With PBEsol+D3(BJ), we obtain for CuLiAg₂Lu₄S₈ (Cm) (remark: doubtful) a CBM effective mass of 0.88 m_e. Calculations on cubic Sr₂Si (Fm3̄m) with r2SCAN+D3(BJ) yield a shear modulus (VRH average) of 20.12 GPa, an E_VRH of 50.07 GPa, an elastic constant C11 of 72.03 GPa, an elastic constant C12 of 12.98 GPa and an elastic constant C44 of 15.49 GPa.